Ca5Ag2N2 (C2/m); r²SCAN+rVV10; energy of formation: -0.56 eV per atom
FeNpO4 (No. 14); r²SCAN+U; energy of formation: -2.61 eV per atom
RaFeCl4 (No. 98); r²SCAN+U+rVV10; energy of formation: -1.98 eV per atom
InTiS2 (No. 12); r2SCAN; energy of formation: -1.16 eV per atom
LiThPdIn (No. 216); r2SCAN; energy of formation: -0.61 eV per atom
SrW2Si2C (P4/mmm); r2SCAN; energy of formation: -0.23 eV per atom
CuZnCl4 (No. 2); r²SCAN+rVV10; energy of formation: -1.09 eV per atom
CsPtNpS3 (Cmcm); r²SCAN+rVV10; energy of formation: -1.39 eV per atom
Y3Au4Zn7 (C2/m); r2SCAN; energy of formation: -0.58 eV per atom
C16H18N2O (No. 2); r²SCAN+rVV10; energy of formation: -0.10 eV per atom
RbNaPuBr6 (No. 163); r²SCAN+U; energy of formation: -1.75 eV per atom
RbBa2BiO (No. 123); r²SCAN+rVV10; energy of formation: -1.65 eV per atom
Mn5Co3 (Cmmm); r2SCAN; energy of formation: -0.16 eV per atom
Sc2TiIr3 (Cmmm); r2SCAN; energy of formation: -1.03 eV per atom
SrAg2Zn5 (Immm); r2SCAN; energy of formation: -0.11 eV per atom
Cs2KNiBr6 (No. 164); r²SCAN+U+rVV10; energy of formation: -1.35 eV per atom
Mg2Ir6B (No. 225); r2SCAN; energy of formation: -0.31 eV per atom
Li2CuFeO4 (No. 10); r²SCAN+U; energy of formation: -1.58 eV per atom
YICl2 (No. 12); r²SCAN+rVV10; energy of formation: -2.32 eV per atom
Sc2GaP (No. 63); r2SCAN; energy of formation: -1.18 eV per atom
Hg4AsI5 (No. 64); r²SCAN+rVV10; energy of formation: -0.29 eV per atom
SrRhPdSn2 (No. 119); r2SCAN; energy of formation: -0.66 eV per atom
ZrRh6In5 (Cmmm); r2SCAN; energy of formation: -0.64 eV per atom
RbPu3I8 (No. 166); r²SCAN+rVV10; energy of formation: -1.44 eV per atom
SrYAgBr6 (No. 163); r²SCAN+rVV10; energy of formation: -1.82 eV per atom
La2AgGa (P4/mmm); r2SCAN; energy of formation: -0.43 eV per atom
SrMgCu4 (No. 216); r2SCAN; energy of formation: -0.01 eV per atom
Na2MnHfTe4 (P2/m); r²SCAN+rVV10; energy of formation: -0.94 eV per atom
Cs2SnBr4Cl2 (C2/m); r²SCAN+rVV10; energy of formation: -1.57 eV per atom
La2Au6Ge3 (No. 189); r2SCAN; energy of formation: -0.58 eV per atom
Ba3Ir2Ga4 (C2/m); r2SCAN; energy of formation: -0.50 eV per atom
Fr2YAgF6 (Fm-3m); r2SCAN; energy of formation: -3.19 eV per atom